DFT results

[r²SCAN+rVV10] Ga2NAs (P3m1), (11-20) surface, 3.6 Å film (remark: doubtful: it includes the strain energy of another functional's geometry): surface energy per unit area = 0.27 J/m²
[PBEsol] ordered Ge0.25Si0.75 (No. 25), Ga_Si defect (site 6 of 6), 5.56% Ga doping (remark: doubtful): mean dopant–neighbour distance over the 4 closest atoms = 2.386 angstrom
[PBEsol] AlCu, (10-10) film, about 7 Å thick ({211} on the underlying cubic axes), with Ru for the outermost Cu: E_vac − EF = 4.26 eV
[PBEsol] SnGe2Te3(010) surface (No. 8), 8.5 Å thick layer: calculated lowest direct band-gap energy E_dir = 0.513 eV
[HSEsol] ThGe2 (thorium digermanide), (001) film, slab thickness of about 10 Å: calculated bandgap = 0.00 eV
[PET-OMat-S (machine-learned potential)] TaMoN2 (tantalum molybdenum nitride) (No. 194), Ta_Mo^{×} defect, relative to the pure elements, supercell of 32 atoms: defect formation energy = -1.26 eV
[PBE] TiWAl6 (P4/mmm), neutral W-on-Ti antisite, 32-atom cell, from the pure elements: defect formation energy = 1.08 eV
[revPBE] PbGe3Te4 (No. 8): orientationally averaged effective hole mass (harmonic average) = 0.266 m_e
[PBEsol] BaPbSn2O6 (barium lead tin oxide) (No. 121), (100)-oriented surface, 11.7 Å thick layer (remark: doubtful: it includes the strain energy of another functional's geometry): surface energy per unit area = 1.16 J/m²
[PBE] intermetallic CoPtNi (No. 156), Ir_Pt defect, 1 out of 9: length of lattice vector a = 2.651 angstrom, c = 6.313 angstrom, mean dopant–neighbour distance over the 12 closest atoms = 2.648 angstrom, relative variation of the volume per atom = -0.347 %
[PBE] intermetallic Co2Cu3(001) surface (No. 71), 6.1 Å thick layer: calculated bandgap = 0.00 eV
[PBE] ordered Hf0.5Ti0.5Si(010) surface (No. 11), 3.7 Å thick layer: surface energy per unit area = 1.88 J/m²
[PBE] Ta2NbN3 (tantalum niobium nitride) (No. 174), Nb_Ta^{×} defect (6-fold site), 36-atom supercell: mean outward displacement of first-shell atoms from the defect site = 0.010 angstrom, largest displacement of a host atom = 0.010 angstrom
[PBE+D3(BJ)] CdMgCl2Br2 (No. 8), sheet, 3 ML: energy of cleavage = 0.20 J/m²
[PBEsol] SnHf3O8 (tin hafnium oxide) (No. 71), (001)-oriented surface, 3.4 Å thick layer: calculated bandgap = 0.00 eV
[LDA] Rb2CaH4 (rubidium calcium hydride) (No. 139), (001)-oriented surface, 21.9 Å thick layer: conduction band minimum below the vacuum level = 1.38 eV